{"formula": "dangling orbital on arsenic coordinated by two Ga and one Al in the vicinity of the interface that Al2O3 forms with the As-terminated (001) surface of GaAs", "case": "1.0 Å into the GaAs from interface 2, the lower As-terminated (001) face of GaAs against Al2O3, total charge 0, reaction: As-H → bare As + H on a nearby anion", "xc": "DFT-HSE06", "remark": "one path at one site in one model; not checked against measurements", "energy of the initial state relative to the neutral passivated site alone [eV]": 0.04, "energy of the transition state relative to the neutral passivated site alone [eV]": 1.86, "energy of the final state relative to the neutral passivated site alone [eV]": 1.29}